Ru3Co2Ga5 (space group R-3m) / DFT (PBEsol) / atomic volume 13 Å³ per atom
rhombohedral Na4CdAs2 (space group R-3m) / PET-OMAD-S+D3(BJ) (machine-learned potential) / E_f -0.3 eV per atom